Computed values

Mg5Ga2Sn in No. 123 by DFT (r2SCAN) -> calculated band gap 0.00 eV
PbTiF6 in F-43m by an optimally tuned hybrid with spin-orbit coupling -> calculated band gap 8.12 eV
Mn3SbN in P-4m2 by DFT (r2SCAN) -> calculated band gap 0.00 eV
KAlSi in No. 194 by hybrid DFT (HSE06) -> calculated band gap 0.91 eV